Simulation summary

| compound | symmetry | system | method | remark | result |
|---|---|---|---|---|---|
| Na2MoCl2F4 | C2/m, No. 12 | - | r2SCAN meta-GGA | doubtful: the cell and its end members may not have kept one structure | mixing energy relative to Na2MoF6 and Na2MoCl6 in the P-31m structure -39.98 meV atom⁻¹ |
| La8Al2Ge | C2/m, No. 12 | (001) facet, 13.4 Å thin film | r2SCAN+SOC | - | D(E) averaged from about 0.2 eV below to about 0.2 eV above EF 0.944 states/eV per atom |